{"compound": "a-InGaZnO4", "system": "O atom (bonded to 3 In and 1 Zn; 3.04 Å from the defect) at an O vacancy holding one H (charge +1; as H on metal; the missing O was bonded to 1 In, 1 Ga and 1 Zn; nearest metals Ga at 1.8 Å, Zn at 2.1 Å, In at 2.4 Å, Zn at 3.0 Å and Ga at 3.5 Å)", "method": "LAK on r2SCAN geometries", "remark": "such values missed their lab check; a learned potential made the glass; includes a lasting rearrangement of the glass", "oxygen-17 quadrupolar coupling C_Q [MHz]": -3.18}